First-principles data

Compound, Symmetry, Theory, θD from the mean sound velocity [K]
rhombohedral ordered Zn₀.₂₅Cd₀.₇₅CN₂, R3̄m, PET-OMAD-S (machine-learned potential), 335.4
NaInS2, P-3m1, GGA-PBEsol, 311.2
tetragonal ordered Mg₀.₄Cd₀.₂Zn₀.₄O, I4̄m2, GGA-PBEsol, 386.9
orthorhombic RhTiSi, Pnma, GGA-PBEsol, 513.6
monoclinic Al₄Ag₃Zn₅, Cm, SevenNet-l3i5 (machine-learned potential), 197.5
AgZnInS3, Cm, GGA-PBEsol, 249.4
KZrF5, Immm, GGA-PBEsol, 261.8
Ba4SbP, Cmcm, PET-MAD-S 1.6 (machine-learned potential), 179.3